Calculations on a substitutional rhenium impurity at the cobalt site (ReCo) in γ′-TaCo$_3$ (1 in 24) with MS-B86bl (remark: doubtful: a missing or small moment may come from starting with too little spin, or none) yield a N(E) within ~0.4 eV of E$_F$ of 0.765 states/eV per atom.

With DFT-PBEsol, we obtain for MgY$_2$Sc in P4mm, no. 99 (remark: without LO-TO splitting) a top zone-centre optical mode of 227 cm^-1.

With r2SCAN+D3(BJ), we obtain for a two-dimensional (2D) nanosheet of tetragonal antiperovskite Li$_2$HOCl (2 layers) (remark: doubtful) an IP of 8.95 eV.

Calculations on the (001) surface of CuZrF6 in C2/m (8.3 Å film) with DFT-PBEsol yield a total magnetic moment per atom of 0.12 μB per atom.

Calculations on the (100) surface of CrIr2Rh in I-4m2 (3.8 Å film) with DFT-PBEsol (remark: doubtful: this method may have relaxed the cell to another structure than the given one) yield a total magnetic moment per atom of 0.39 μB per atom.

With hybrid DFT (HSE06), we obtain for the (001) surface of TlMnCl3 in Pnma (7.2 Å film) a maximum site-projected spin moment of 4.587 μB.

With DFT (r2SCAN), we obtain for MgZn$_2$S$_3$(100) surface in Cmc2$_1$, no. 36 (17.4 Å film) a conduction band minimum below the vacuum level of 3.33 eV.

With DFT (LDA), we obtain for a two-dimensional (2D) nanosheet of PbMn$_2$I$_6$ in C2/m, no. 12 (2 layers) an IP of 5.62 eV.

Calculations on PtAgCu$_5$Al(11$\bar{2}$0) surface in R3m, no. 160 (10.4 Å film) with hybrid DFT (HSE06) (remark: doubtful: it includes the strain energy of another functional's geometry) yield a surface energy γ of 1.25 J m⁻².

With DFT (r2SCAN), we obtain for the (110) surface of Y3CoTe in P21/m (3.5 Å film) a work function of 2.72 eV.

Calculations on V$_4$NiPd$_2$ in Cmmm, no. 65 with DFT-PBEsol yield a calculated band gap of 0.00 eV.

Calculations on a substitutional cobalt impurity at the copper site (CoCu) in Cu$_2$Al$_3$ in P$\bar{3}$m1, no. 164 (1 in 12) with DFT-PBEsol yield a N(E) within ~0.4 eV of E$_F$ of 0.267 states/eV per atom.